First-principles data

Calculations on a (001)-oriented surface of rocksalt LaP (Fm-3m) (12.0 Å slab) with DFT (PBEsol) yield a mean distance to the nearest neighbour of 2.921 Å, a distance between the film's outermost nuclei of 8.861 Å and a shortest distance between two atoms of 2.902 Å. Calculations on the neutral Ni<sub>Cu</sub> defect in tetragonal Ni<sub>2</sub>CuAl<sub>3</sub> (P4mm) (24-atom supercell) with r2SCAN meta-GGA yield a density of states within about 0.4 eV of the Fermi level of 0.353 states/eV per atom.